At the HSE06 on r²SCAN geometries level, an O atom (bonded to 3 In; 3.84 Å from the defect) at interstitial H (charge +1; as a hydroxyl; nearest metals Ga at 2.6 Å, In at 2.8 Å, Ga at 2.9 Å, Zn at 3.0 Å and Zn at 3.4 Å) in a-InGaZnO4 (low density, 4.75 g/cc) (remark: such values missed their lab check; a learned potential made the glass) shows an oxygen-17 quadrupolar coupling C_Q of 5.78 MHz.